Crystal & Symmetry & System & Theory & Result \\
\hline
wurtzite SiGe & P63mc & +1% uniaxial strain along [1-100] & PET-MAD-S 1.6 (machine-learned potential) & strain energy Es 0.797 meV/atom; uniaxial stress (+ tensile, − compressive) 1.240 GPa \\
Hf3 S4 Se2 & - & 2D sheet, in-plane uniaxial ε = +0.5%, ⊥ shortest lattice translation & SevenNet-0 (machine-learned potential) & strain energy Es 0.172 meV/atom; uniaxial stress (tension positive) 0.281 N/m \\
Ge1 N8 Si5 & Pm, no. 6 & uniaxial strain ε = +1.5% along [100] & PET-MAD-S 1.6 (machine-learned potential) & strain energy Es 2.016 meV/atom; uniaxial stress (+ tensile, − compressive) 4.097 GPa \\
Ge2BiSb3Te8 & Pm & +1.5% biaxial strain in the (001) plane & rev-vdW-DF2 & strain energy Es 2.921 meV/atom; mean in-plane stress σ∥ (positive = tensile) 0.980 GPa \\
SnSi5C2 & Cm & -3% biaxial strain in the (001) plane & MACE-MPA-0 (machine-learned potential) & strain energy Es 13.09 meV/atom; mean in-plane stress σ∥ (positive = tensile) -4.253 GPa \\
rhombohedral BaTiO3 & R3m, no. 160 & (10-10) plane strained biaxially by +1.6% & DFT-PBE & strain energy Es 2.419 meV/atom; mean in-plane stress σ∥ (positive = tensile) 1.930 GPa \\
K1 Li1 Se1 & P4/nmm, no. 129 & uniaxial strain ε = -0.8% along [100] & DFT-PBE & strain energy Es 0.134 meV/atom; uniaxial stress (+ tensile, − compressive) -0.335 GPa \\
Al1 Cu2 In1 O4 & C2/m, no. 12 & uniaxial ε_[100] = +1%, ε⊥ = 0 & SevenNet-0+D3(BJ) (machine-learned potential) & strain energy Es 1.466 meV/atom; uniaxial stress (+ tensile, − compressive) 3.896 GPa \\